First-principles data

Crystal & Symmetry & System & Functional & Remark & Result \\
\hline
amorphous In-Ga-Zn-O (In:Ga:Zn = 1:2:1) & - & Ga atom (neighbours O at 1.86, 1.87 and 1.90 Å; H at 1.56 Å; nearest metal Ga at 2.99 Å; 1.56 Å from the defect) at interstitial H (charge -1; as H on metal; nearest metals Ga at 1.6 Å, Zn at 2.2 Å, Zn at 2.6 Å, Ga at 3.1 Å and Ga at 3.2 Å) & r2SCAN & such values missed their lab check; a learned potential made the glass; usually not the lowest form at this charge; includes a lasting rearrangement of the glass & nuclear quadrupole coupling constant C_Q of ⁷¹Ga -20.1 MHz; η (EFG) 0.67 \\
amorphous In-Ga-Zn-O (In:Ga:Zn = 3:2:1) & - & O atom (bonded to 3 In and 1 Zn at 2.00 to 2.22 Å), undefected host, quenched structure no. 5 & LAK on r2SCAN geometries & such values missed their lab check; a learned potential made the glass & oxygen-17 quadrupolar coupling C_Q 0.96 MHz \\
amorphous In-Ga oxide (In:Ga = 1:2) & - & Ga atom (bonded to 4 O at 1.84 to 1.92 Å), defect-free, quenched sample 3 & LAK on r2SCAN geometries & such values missed their lab check; a learned potential made the glass & nuclear quadrupole coupling constant C_Q of ⁷¹Ga -14.8 MHz \\
A-La$_{2}$O$_{3}$ & - & Si incorporated on the La sublattice, charge 0, spin 1/2, about Cs symmetry, nucleus: La with 7 O at 2.39 to 2.85 Å, with the most spin, mean of 2 alike & r2SCAN on HSE06 geometries & hardly checked against measurements for such a metal; this charge is never the stable one; probably depends on the cell's size; the orbital term is left out, and may be large; the isotropic part lacks core polarization & isotropic hyperfine constant a$_{iso}$ of ¹³⁹La 38.3 MHz; axial component T of the ¹³⁹La A-tensor (A∥ = a$_{iso}$ + 2T) 10.0 MHz \\
parallel-stacked MgCl$_{2}$ (top)/ZrS$_{2}$ (bottom) bilayer in the AbC AbC configuration & - & stacking order: bottom → top, anions: uppercase, in-plane lattices: strained to match & LDA & not checked against measurements & valence band edge E$_{v}$ relative to the vacuum above the top surface -6.340 eV; conduction band edge E$_{c}$ relative to the vacuum level on the upper side -5.455 eV \\
C-for-Si substitution at the B20 CoSi(001)‖TaN(0001) (WC type, Ta-terminated) coincidence interface & - & most energetically favourable site, 1 impurity atom per 1.54 nm², cell matching 8:21, misorientation 0°, strain on TaN -0.5%/-1.5% & r2SCAN & an idealized interface, with no sites tried inside the TaN; r2SCAN probably overstates its magnetism; may not be fully relaxed; the host has moments that may be an artifact; the interface was relaxed in a higher electronic state & nearest Si neighbor distance of the C solute 1.96 Å; nearest Co neighbor distance of the C solute 2.01 Å; nearest Ta neighbor distance of the C solute 2.14 Å; net Bader charge of the C solute -1.73 e; Voronoi atomic volume of segregated C 10.1 Å³ \\
Mo(110) (clean) & - & band of the B-Cl stretch of Cl bonded to B and two Mo (mixed with the Mo-B stretch of B bonded to two Cl and three Mo; B-Cl stretch of Cl bonded to B and Mo; one mode per cell) at the reacting site after the step BCl3 → BCl2* + Cl*, 1.1 nm² supercell & r2SCAN+rVV10 & such values missed their lab check in r2SCAN+rVV10; the product may have lower forms & harmonic frequency 537 1/cm \\
the reaction SiH* → H* + Si* on Si-terminated Mo3Si(110) precovered with 8.9 C per nm² & - & 1.35 nm² cell & rev-vdW-DF2 & not checked against measurements; the surface itself rearranges; the layer rearranges into a higher form than its reference, and a lower one may exist; an adsorbed atom has sunk below the surface; an adsorbed state may be short-lived; may include a further rebuilding of the surface & reaction energy with each species adsorbed separately -0.35 eV \\
Si$_{2}$Ti & Cmcm, orthorhombic & Cd$_\text{i}$ migration, b > c > a & optB86b-vdW on r2SCAN geometries & not checked against measurements & activation energy for migration in the [100] direction 1.31 eV; barrier to migration parallel to the (010) plane 1.45 eV; upper bound on the 3D migration barrier 1.80 eV; formation energy of the highest transition state for Cd migration, referenced to bulk Cd 6.85 eV; relative energy of the true interstitial configuration, referenced to the most stable configuration with the atom on a host site 0.91 eV; migration barrier for purely interstitial diffusion, without occupying a host lattice site 1.50 eV \\
clean (0001) surface of β-Si$_{3}$N$_{4}$ & - & F atom (bonded to Si of the surface; F-surface Si 1.61 Å) of reacted MoF6 (split into F3Mo (on N) and 3 × F (on Si)), adsorbate coverage of 0.67 per nm² & r2SCAN+rVV10 & the surface is metastable, as it has a lower form; other products may be lower & height along the surface normal, measured from the adsorbate-free slab's topmost heavy atom -0.4 Å \\
isolated Mg adatom on the bare ZrN(100) surface & - & unreacted adsorbed state & RPBE & the same calculation in r2SCAN+rVV10 missed its lab check & energy required to remove the adatom from the surface to vacuum as a free atom 0.60 eV \\
N$_{2}$OSi$_{2}$ & Cmc2$_{1}$, orthorhombic & interstitial Au atom, in the lowest-energy configuration along its migration path & PBEsol & a rival form or path lies close; not checked against measurements & lowest principal value of the force dipole tensor at defect charge q = -1, Fermi level at the top of the valence band (positive when it dilates the crystal) 7.0 eV; middle eigenvalue of the elastic dipole tensor, charge state -1, E$_{F}$ at the valence band maximum (positive for lattice expansion) 11.1 eV; maximum eigenvalue of the elastic dipole tensor P$_{ij}$ for q = -1 and E$_{F}$ = E$_{VBM}$ (positive = expansive) 18.0 eV \\